Simulation summary

| Formula | Symmetry | Case | Theory | Remark | Change in the relaxed work of separation per F atom (its segregation energy from the crystal to the new surface, negative if it embrittles) [eV] | Relative change in the relaxed work of separation (from the pure crystal's) [%] | Relaxed work of separation (both faces together) [J/m²] |
|---|---|---|---|---|---|---|---|
| Co | P63/mmc | cleavage through a sheet of interstitial F in the (0001) plane, 4.78 F per nm² or 1 per 4 primitive cells of the plane, neutral cell, cut between atomic planes 1.98 Å apart | RPBE on rescaled PBEsol geometries | not checked against measurements | -4.74 | -91.1 | 0.339 |